r²SCAN+rVV10 predicts that Zn$_2$(O$_2$)F$_4$ (C2/m) has a ΔE$_f$ of -1.91 eV per atom.
r2SCAN predicts that BiMgVO$_5$ (P2$_1$/c) has an effective mass of electrons along the crystallographic b axis of 2.5 m0, an electron m* at 6° relative to the c axis of 7.1 m0 and a m$_e$* (6° from a*) of 14 m0.
r2SCAN predicts that HfSn (P2$_1$3) has a ΔE$_f$ of -0.29 eV per atom.
r2SCAN gives LaYAlSi (Amm2) a d ln M/d ln V of 2.17 and a hydrostatic bulk modulus of 65.9 GPa.